With PBE, we obtain for Mn₂ZnAl [P4/mmm] (-1.6% uniaxial deformation along [001]) a magnetic moment of 1.26 μ_B/atom.